First-principles data

With PBEsol, we obtain for CoPdGeSi(001) surface (P2$_1$, no. 4) (9.4 Å thick layer) a density of states within about 0.2 eV of the Fermi level of 0.608 states/eV per atom.

With PBEsol, we obtain for Ca$_3$Ga$_8$ (C2/m, no. 12) a lattice constant a of 5.986 Å, a lattice constant b of 25.45 Å and a lattice constant c of 4.180 Å.